First-principles data

We ran r²SCAN+rVV10 on C7H7CoNO6 (C2/c) and found that its layer electron affinity is 2.74 eV, its layer net moment is 3 μB per formula unit, its layer thickness between outermost nuclei is 4.65 Å, its layer spacing in the crystal is 3.47 Å and its shortest contact between layers is 1.74 Å. When Sn2BaAs2 (R-3m) is calculated with r²SCAN+rVV10, the layer electron affinity is 3.61 eV, the layer thickness between outermost nuclei is 7.12 Å, the layer strain when freed is -2.3 %, the layer spacing in the crystal is 9.17 Å and the shortest contact between layers is 3.35 Å. We ran r²SCAN+rVV10 on ReNb3Se8 (Cm) and found that its layer electron affinity is 5.39 eV, its layer net moment is 0.00 μB per formula unit, its layer thickness between outermost nuclei is 3.37 Å, its layer strain when freed is 0.0 %, its layer spacing in the crystal is 6.49 Å and its shortest contact between layers is 3.67 Å. We ran r²SCAN+rVV10 on C7H4O3Pb (P2_1/c) and found that its layer electron affinity is 2.09 eV, its layer thickness between outermost nuclei is 9.55 Å, its layer spacing in the crystal is 9.16 Å and its shortest contact between layers is 2.52 Å. We ran r²SCAN+rVV10 on HfPbCl6 (P-31c) and found that its layer electron affinity is 3.53 eV, its layer thickness between outermost nuclei is 2.86 Å, its layer strain when freed is 0.0 %, its layer spacing in the crystal is 5.73 Å and its shortest contact between layers is 3.55 Å. When SbS2 (C2/m) is calculated with r²SCAN+rVV10, the layer electron affinity is 3.36 eV, the layer thickness between outermost nuclei is 2.41 Å, the layer spacing in the crystal is 5.20 Å and the shortest contact between layers is 3.42 Å. When Sc2Gd2BI5 (C2/m) is calculated with r²SCAN+rVV10, the layer electron affinity is 3.37 eV, the layer thickness between outermost nuclei is 6.30 Å, the layer spacing in the crystal is 9.12 Å and the shortest contact between layers is 3.68 Å. We ran r²SCAN+rVV10 on HfS2I2 (C2/m) and found that its layer electron affinity is 4.28 eV, its layer thickness between outermost nuclei is 3.98 Å, its layer strain when freed is 0.0 %, its layer spacing in the crystal is 6.99 Å and its shortest contact between layers is 4.06 Å. When SnAs2Te4 (R-3m) is calculated with r²SCAN+rVV10, the layer electron affinity is 4.22 eV, the layer thickness between outermost nuclei is 10.65 Å, the layer strain when freed is -0.6 %, the layer spacing in the crystal is 13.54 Å and the shortest contact between layers is 3.81 Å. When SrSb2O4 (C2/m) is calculated with r²SCAN+rVV10, the layer electron affinity is 1.93 eV, the layer thickness between outermost nuclei is 6.23 Å, the layer spacing in the crystal is 9.59 Å and the shortest contact between layers is 3.67 Å. We ran r²SCAN+rVV10 on SnPt2S6 (C2/m) and found that its layer electron affinity is 4.73 eV, its layer thickness between outermost nuclei is 2.82 Å, its layer spacing in the crystal is 5.61 Å and its shortest contact between layers is 3.57 Å. We ran r²SCAN+rVV10 on MoO2(TeO3) (P21/c) and found that its layer electron affinity is 4.77 eV, its layer thickness between outermost nuclei is 5.66 Å, its layer spacing in the crystal is 6.85 Å and its shortest contact between layers is 2.93 Å. When Bi2SnS4 (R-3m) is calculated with r²SCAN+rVV10, the layer electron affinity is 5.19 eV, the layer thickness between outermost nuclei is 9.99 Å, the layer strain when freed is -0.2 %, the layer spacing in the crystal is 12.71 Å and the shortest contact between layers is 3.61 Å. We ran r²SCAN+rVV10 on IrRhBr6 (C2) and found that its layer electron affinity is 4.52 eV, its layer thickness between outermost nuclei is 2.80 Å, its layer strain when freed is 0.0 %, its layer spacing in the crystal is 6.01 Å and its shortest contact between layers is 3.76 Å. When IrCrCl6 (C2) is calculated with r²SCAN+U+rVV10, the layer electron affinity is 4.82 eV, the layer net moment is 3 μB per formula unit, the layer thickness between outermost nuclei is 2.67 Å, the layer strain when freed is 0.0 %, the layer spacing in the crystal is 5.74 Å and the shortest contact between layers is 3.60 Å. When TaFeSe3 (P2_1/m) is calculated with r²SCAN+rVV10, the layer electron affinity is 5.25 eV, the layer thickness between outermost nuclei is 4.09 Å, the layer strain when freed is 0.0 %, the layer spacing in the crystal is 6.32 Å and the shortest contact between layers is 3.63 Å. We ran r²SCAN+rVV10 on Zr2TeS3 (C2/m) and found that its layer electron affinity is 5.09 eV, its layer thickness between outermost nuclei is 3.96 Å, its layer strain when freed is 0.0 %, its layer spacing in the crystal is 6.29 Å and its shortest contact between layers is 3.70 Å. We ran r²SCAN+rVV10 on SbOF3 (P21/c) and found that its layer electron affinity is 6.26 eV, its layer thickness between outermost nuclei is 4.36 Å, its layer spacing in the crystal is 5.68 Å and its shortest contact between layers is 2.78 Å. We ran r²SCAN+rVV10 on HgCa3Br8 (R-3m) and found that its layer electron affinity is 4.95 eV, its layer thickness between outermost nuclei is 3.18 Å, its layer strain when freed is -0.3 %, its layer spacing in the crystal is 6.28 Å and its shortest contact between layers is 3.92 Å. When Bi2Sr3Se6 (R-3m) is calculated with r²SCAN+rVV10, the layer electron affinity is 4.96 eV, the layer thickness between outermost nuclei is 17.80 Å, the layer strain when freed is -0.2 %, the layer spacing in the crystal is 20.48 Å and the shortest contact between layers is 3.68 Å. We ran r²SCAN+rVV10 on InScS3 (P2_1/m) and found that its layer electron affinity is 4.61 eV, its layer thickness between outermost nuclei is 7.26 Å, its layer spacing in the crystal is 9.79 Å and its shortest contact between layers is 3.23 Å. When BiMnCl6 (C2) is calculated with r²SCAN+U+rVV10, the layer electron affinity is 6.82 eV, the layer net moment is 4 μB per formula unit, the layer thickness between outermost nuclei is 2.94 Å, the layer spacing in the crystal is 5.74 Å and the shortest contact between layers is 3.56 Å. When UO2F2 (R-3m) is calculated with r²SCAN+rVV10, the layer electron affinity is 6.40 eV, the layer thickness between outermost nuclei is 3.50 Å, the layer strain when freed is 0.0 %, the layer spacing in the crystal is 5.00 Å and the shortest contact between layers is 2.86 Å. When URbOBr4 (C2/m) is calculated with r²SCAN+rVV10, the layer electron affinity is 5.41 eV, the layer thickness between outermost nuclei is 3.81 Å, the layer spacing in the crystal is 6.39 Å and the shortest contact between layers is 3.86 Å.